Simulation summary

Al at the (10-13)[1-210] symmetric tilt grain boundary in hcp Ru, one solute atom per 0.67 nm² by r2SCAN (remark: this method missed its lab check) → segregation energy from a substitutional site in bulk Ru (negative if bound) (most stable site) -0.51 eV